First-principles data

aqueous [CuBr2]⁻, linear, singlet | ωB97M-V/SMD//B3LYP-D4 with no outer waters | energy of the highest occupied molecular orbital -8.756 eV | E(LUMO) (may correspond to a diffuse state) 0.676 eV | ΔE$_{solv}$ (continuum model) -192.4 kJ/mol | dipole moment in the center-of-mass frame 0.01 D
bare TiN (100) substrate, N atom (in C6H14N; bonded to 2 C, and to Ti of the surface) of the adsorbed product of the step SiH3* → SiH2* + H* (earlier: SiH3(NiPr2) dissociates at its bond to NiPr2), coverage 0.86 per nm² | RPBE ΔSCF on r²SCAN+rVV10 geometries (remark: not checked against measurements; the product may have lower forms) | ΔBE(N 1s) vs. N bonded to 2 C and Si in SiH$_3$(NiPr$_2$)(g) (adsorbate-free surface work function added) -3.37 eV